Crystal & Case & Functional & Remark & Zero-point energy correction to the transition-state energy relative to the separated reactants [eV] \\
\hline
TiN(111), with a full layer of O in the places of the next N, and H on one O in three, carrying the product of O-H* + Ru(acac)2(CO)2 → O-Ru(acac)(CO)2* + Hacac & reaction Ru(acac)(CO)2* + H2 → RuH(CO)2* + Hacac, slab cell with a surface area of 1.62 nm² & r²SCAN+rVV10 & the precursor's own reaction is doubtful & 0.09 \\
non-crystalline Si3N4 with 4.3 surface NH2 and 4.3 surface NH per square nanometer & reaction N-H* + Mn(EtCp)2 → N-Mn(EtCp)* + EtCpH (Mn(EtCp)2 = bis(ethylcyclopentadienyl)manganese), slab cell with a surface area of 1.16 nm² & r²SCAN+rVV10 & one patch of a glass that a learned potential made; the slab has a lower form & -0.09 \\
H-passivated Si(110) with a single H bonded to every outermost Si atom & reaction Si-H* + MoO2Cl2 → Si-(MoO2Cl2·H)*, slab cell with a surface area of 1.25 nm² & r²SCAN+rVV10 & - & 0.01 \\
disordered RuO2 layer on Ru(0001), with 3.8 OH per nm² (a model of ruthenium's native oxide), carrying the product of WF6 → WF5* + F* (with further changes of bonds) & reaction WF5* + H2 → WHF4* + HF, slab cell with a surface area of 1.57 nm² & r²SCAN+rVV10 & one patch of a glass that a learned potential made; the precursor's own reaction is doubtful & 0.14 \\
methylated a-SiO2 representing SiOCH, with surface densities of 2.8 nm⁻² for Si-CH3 and 1.4 nm⁻² for OH & reaction O-H* + Co(iPr-amd)2 → O-Co(iPr-amd)* + HiPr-amd (Co(iPr-amd)2 = bis(N,N'-diisopropylacetamidinato)cobalt), slab cell with a surface area of 1.45 nm² & r²SCAN+rVV10 & one patch of a glass that a learned potential made; the slab may have a lower form & 0.01 \\
bare Cu(100) & reaction Hf(NEtMe)4 → C12H31HfN4* + H* (by C-H scission; Hf(NEtMe)4 = tetrakis(ethylmethylamido)hafnium), 1.01 nm² cell & r²SCAN+rVV10 & crowded by its periodic images & -0.16 \\
Si0.5Ge0.5(100) surface with each dimer's Si bearing OH and its Ge bearing H, on alternate sides of the dimer row & reaction O-H* + Ru(EtCp)2 → O-Ru(EtCp)* + EtCpH (Ru(EtCp)2 = bis(ethylcyclopentadienyl)ruthenium), slab cell with a surface area of 1.22 nm² & r²SCAN+rVV10 & one random arrangement of the alloy & -0.01 \\
amorphous WO3 with 4.1 OH per nm² (a model of tungsten's native oxide), carrying the product of O-H* + Ru(dmpd)2 → O-Ru(dmpd)* + Hdmpd & reaction Ru(dmpd)* + H2 → RuH* + Hdmpd, 1.46 nm² cell & r²SCAN+rVV10 & one patch of a glass that a learned potential made; the precursor's own reaction is doubtful & 0.14 \\